PBEsol gives Ru3NiRh2Al6 in Cmmm a DOS near EF (about ±0.4 eV) of 0.429 states/eV per atom.
PBEsol gives Sn4SeTe7 in P3m1 a DOS near EF (about ±0.4 eV) of 0.548 states/eV per atom.
rev-vdW-DF2 predicts that ordered PtS0.2Se1.2Te0.6 in P3m1, No. 156 (ε_biax = +1% in the (0001) plane) has a DOS near EF (about ±0.4 eV) of 0.356 states/eV per atom, an E_strain of 2.160 meV/atom and an average in-plane normal stress (+ tensile, − compressive) of 1.615 GPa.
PBEsol predicts that Nb3MoCo8 in P-4m2, No. 115 (at 6 gigapascals) (remark: doubtful: a missing or small moment may come from starting with too little spin, or none) has a DOS near EF (about ±0.4 eV) of 1.589 states/eV per atom.